First-principles data

TiC in Fm-3m, P migration by the interstitial mechanism, at rest P takes a site of C and pushes that atom out
functional: PBEsol on rescaled r2SCAN geometries
remark: not checked against measurements; the lowest interstitial has a host atom off its site, which may take a high barrier to reach; in the undisturbed crystal it would dissolve less, bind to vacancies more strongly and perhaps move faster; a lower path may have been missed; reaching this path from the most stable site may cost more
3D migration energy barrier E<sub>m</sub> without zero-point correction: 3.71 eV
3D diffusion barrier with r2SCAN zero-point correction: 3.71 eV